| Formula | Case | Theory | Remark | Mo 3d5/2 core-level binding energy relative to E_F (calibrated against one experimental peak) [eV] | Mo 3d5/2 binding energy shift relative to the substrate peak [eV] | Initial-state contribution to the Mo 3d5/2 core-level shift relative to the substrate peak [eV] | ΔBE_final(Mo 3d5/2) vs. substrate peak [eV] |
|---|---|---|---|---|---|---|---|
| Mo(110), with half a layer of O in threefold hollows (2×1) | surface Mo atom (bonded to O and 10 Mo, and to Cl of the adsorbate; 1.1 Å below the adsorbate-free surface's top heavy atom; one of 3 alike) beside the adsorbed product of the step HfCl4 → HfCl3* + Cl*, coverage 0.89 per nm² | r2SCAN ΔSCF on r2SCAN+rVV10 geometries | its lab check passed, but had no case like this; the product may have lower forms | 228.10 | 0.20 | 0.35 | -0.15 |